Computed values

| Compound | Symmetry | Method | Result |
|---|---|---|---|
| anhydrite (CaSO4) | Cmcm | r²SCAN | electron-phonon contribution to the band gap temperature coefficient at room temperature (fixed lattice) -1.26 meV/K; constant-volume zero-point band-gap renormalisation -745 meV; fixed-lattice el-ph ΔE$_g$(300 K) including ZPR -959 meV |
| majindeite (Mg$_2$Mo$_3$O$_8$) | - | r²SCAN | thermal expansion contribution to the band gap temperature coefficient at room temperature -0.01 meV/K; ΔE$_g$ from zero-point lattice expansion -4 meV; thermal expansion contribution to the band gap renormalization at room temperature (including zero-point expansion) -5 meV |